DFT results

Calculations on a (100)-oriented monoclinic Ca2Pd2Ga surface in C2/c, no. 15 (slab thickness = 19.1 Å) with DFT (PBEsol) yield an electron work function of 3.21 eV.